Simulation summary

Q: What does the study of a defect (r²SCAN, against HSE06's band edges) give for interstitial Si in MgTa2N4 in Cmcm?
A: The defect's formation energy in mid-gap, under the growth that favours it is -1.12 eV and the interstitial's formation energy in mid-gap, from its element is -3.47 eV.

Q: What does the study of a defect (r²SCAN, against HSE06's band edges) give for magnesium at an interstitial site (Mg_i) in α-GaN?
A: The defect's formation energy in mid-gap, under the growth that favours it is 2.96 eV and the interstitial's formation energy in mid-gap, from its element is 2.29 eV.

Task: estimate the the study of a defect (r²SCAN+rVV10, against HSE06's band edges) result for oxygen at an interstitial site (O_i) in In7AlAs8 in #216.
Answer: defect's formation energy in mid-gap, under the growth that favours it 2.76 eV and interstitial's formation energy in mid-gap, from its element -2.04 eV

Task: estimate the the study of a defect (r²SCAN, against HSE06's band edges, with one trapped carrier's self-interaction removed) result for lithium at an interstitial site (Li_i) in wolframite-type MgMoO4.
Answer: defect's formation energy in mid-gap, under the growth that favours it -0.50 eV and interstitial's formation energy in mid-gap, from its element -3.04 eV